{"compound": "α-cristobalite SiO₂(101) at a hydroxyl coverage of 4.9 nm⁻² (one OH per silanol Si)", "system": "reaction O-Ta(NtBu)(NMe2)2* + NH3 → O-Ta(NtBu)(NH2)(NMe2)* + HNMe2 (co-reactant's ligand exchange; following O-H* + Ta(NtBu)(NMe2)3 → O-Ta(NtBu)(NMe2)2* + HNMe2; the grafted Ta is bonded to one O of the surface), computational cell spanning 1.63 nm^2", "method": "transition-state theory on HSE06-D3(BJ)//r2SCAN+rVV10", "remark": "r2SCAN+rVV10 missed its lab check on barriers; a lower path may exist", "log10 of the rate of crossing the barrier in s⁻¹ (from the gas at 1 Torr, per free site, 100 °C)": -2.1, "log10 of the rate of crossing the barrier in s⁻¹ (from the gas at 1 Torr, per free site, 200 °C)": -1.3, "log10 of the rate of crossing the barrier in s⁻¹ (from the gas at 1 Torr, per free site, 300 °C)": -0.7, "log10 of the rate of crossing the barrier in s⁻¹ (from the gas at 1 Torr, per free site, 400 °C)": -0.3, "log10 of the rate constant of crossing the barrier in s⁻¹ (from the adsorbed state, 100 °C)": 2.6, "log10 of the rate constant of crossing the barrier in s⁻¹ (from the adsorbed state, 200 °C)": 4.8}
{"compound": "hydrogen-terminated germanium (111) with one Ge-H bond per top-layer atom", "system": "etch step (*Ge)SiHCl2 + HCl(g) → *GeH + SiHCl3(g) (HCl breaking the last Si-Ge back bond), lateral cell size: 1.25 nm²", "method": "transition-state theory on HSE06-D3(BJ)//r2SCAN+rVV10 with a ωB97M-V cluster correction", "remark": "r2SCAN+rVV10 missed its lab check on barriers", "log10 of the rate of crossing the barrier in s⁻¹ (from the gas at 1 Torr, per free site, 25 °C)": -23.2, "log10 of the rate of crossing the barrier in s⁻¹ (from the gas at 1 Torr, per free site, 250 °C)": -12.1, "log10 of the rate of crossing the barrier in s⁻¹ (from the gas at 1 Torr, per free site, 600 °C)": -6.0, "log10 of the rate constant of crossing the barrier in s⁻¹ (from the adsorbed state, 25 °C)": -18.1, "log10 of the rate constant of crossing the barrier in s⁻¹ (from the adsorbed state, 250 °C)": -5.7}